First-principles data

| formula | case | method | remark | energy change from the bare film (per H2O taken up, negative if favorable) [eV] |
|---|---|---|---|---|
| vacuum-separated Hf0.5Zr0.5O2 (001) slab containing 6 cation planes and constructed from the tetragonal structure (space group P42/nmc) | indexed with a = 3.6 Å, b = 3.6 Å, c = 5.2 Å, alternating Hf/Zr layers, coverage of 4 H2O per 26 Å² surface cell on each side | r2SCAN+rVV10 | this method missed its lab check; the film left that phase as it relaxed, and what it became depends on the search | -1.179 |